DFT results

Cr$_{2}$Br$_{7}$Cl in Cm, No. 8 (lattice fixed to that of Mo$_{2}$Br$_{7}$Cl) was studied in r2SCAN+rVV10, where its net magnetization equals 0.40 μB per atom. Rb2Cu2STe in Amm2 (+3% uniaxial strain along [010]) was studied in r²SCAN, where its V/N equals 35.0 A^3/atom. Within r²SCAN, Hg$_{2}$Eu in P6/mmm, No. 191 is found to have a calculated bandgap energy of 0.00 eV. Within PET-OMAD-S (machine-learned potential), AlB2P2Sb in P3m1 (remark: without LO-TO splitting) is found to have a top zone-centre optical mode of 707 cm⁻¹. C$_{14}$H$_{12}$N$_{2}$S$_{4}$ in P$\bar{1}$, No. 2 (external pressure of 2 GPa) was studied in rVV10, where its maximum distance from C to its first-shell neighbors equals 1.475 angstrom and its volume strain ε$_{V}$ equals -8.129 %. TiZrSi$_{4}$ in P$\bar{1}$, No. 2 (shear strain of +1.5% between the [100] and [010] directions) was studied in r²SCAN, where its density of electronic states g(E) within roughly 0.4 eV on either side of the Fermi level equals 0.278 states/eV per atom, its E(ε) − E(0) equals 1.095 meV per atom and its τ equals 1.495 GPa. Within r²SCAN, Pd$_{2}$RuW$_{2}$Si$_{4}$ in P3m1, No. 156 (lattice fixed to that of W$_{2}$RuNi$_{2}$Si$_{4}$) is found to have a bulk modulus B$_{0}$ of 292 GPa. Within LAK, Ta$_{3}$Sb$_{4}$ in I4/mmm, No. 139 (lattice fixed to that of Zr$_{3}$Sb$_{4}$) is found to have a density of electronic states g(E) within roughly 0.2 eV on either side of the Fermi level of 0.539 states/eV per atom. Within r²SCAN, Fe$_{3}$MnN$_{4}$ in Pmm2, No. 25 is found to have an energy relative to the ordered I$\bar{4}$2m structure of 2.096 meV per atom. Within r²SCAN, orthorhombic CoReSe₄ in Cmmm, no. 65 is found to have a heat of formation of -0.05 eV per atom. TiSiO4 in I-4m2 was studied in LDA (remark: doubtful), where its hole conductivity effective mass (directional harmonic mean) equals 4.342 m_e. Within HSE06, KNaZn3O4 in Cm (+2.25% biaxial strain in the (001) plane, other dimensions held) is found to have a calculated lowest direct bandgap of 2.744 eV. Within LDA, CuZnMg$_{5}$Ca in C2/m, No. 12 (remark: doubtful: it includes the strain energy of another functional's geometry) is found to have a heat of formation of -0.07 eV per atom. Within GGA-PBEsol, Pb$_{2}$KCs$_{2}$Cl$_{8}$ in P$\bar{1}$, No. 2 is found to have a heat of formation of -1.47 eV per atom. Within rVV10, C$_{2}$H$_{8}$ClN$_{5}$O in P$\bar{1}$, No. 2 (uniaxially strained by -4.5% along [001], zero transverse strain) (remark: doubtful) is found to have a hole conductivity effective mass (directional harmonic mean) of 3.780 m_e. Within PET-OMAD-S+D3(BJ) (machine-learned potential), C12H24P2Te2 in P-1 is found to have a heat of formation of -0.06 eV per atom. Within PET-OMat-S (machine-learned potential), Ni2PdCuIn2 in P-6m2 (remark: without LO-TO splitting) is found to have a top zone-centre optical mode of 226 cm⁻¹. CaSnBi2O8 in Immm was studied in mBEEF (remark: doubtful: it includes the strain energy of another functional's geometry), where its energy relative to the ordered Cmmm structure equals 52.85 meV per atom. Within GGA-PBEsol, Pd$_{6}$Ca$_{2}$B in Fm$\bar{3}$m, No. 225 (remark: without LO-TO splitting) is found to have a top zone-centre optical mode of 523 cm⁻¹. TiZrSe$_{2}$Te$_{2}$ in P$\bar{3}$m1, No. 164 was studied in OFR2 (remark: doubtful: it includes the strain energy of another functional's geometry), where its heat of formation equals -1.10 eV per atom. Within GGA-PBEsol, AlPt$_{2}$Mn in Cmmm, No. 65 (+1% biaxial strain parallel to (010)) (remark: not the ground state; doubtful) is found to have an E$_{MCA}$ (positive: easy axis, negative: easy plane) of -0.109 meV per atom and a MAE per unit volume (positive for easy-axis anisotropy) of -1.217 MJ/m³. IrCr$_{5}$ in P4/mmm, No. 123 (-3% biaxial strain parallel to (001)) was studied in AM05, where its density of electronic states g(E) within roughly 0.2 eV on either side of the Fermi level equals 1.061 states/eV per atom and its largest local magnetic moment (spin contribution) equals 0.001 μ_B. CClN in Pmmn, No. 59 (external pressure of 3 GPa) was studied in HSE06+D3, where its min. optical phonon freq. at Γ (imag. as negative) equals 87.45 cm⁻¹. CaSr$_{3}$Se$_{4}$ in Pm$\bar{3}$m, No. 221 was studied in GGA-PBEsol, where its min. optical phonon freq. at Γ (imag. as negative) equals 65.48 cm⁻¹, its average electronic part of the relative permittivity equals 5.528, its directionally averaged long-wavelength refractive index equals 2.351 and its Δn (n$_{e}$ − n$_{o}$) equals 0.000.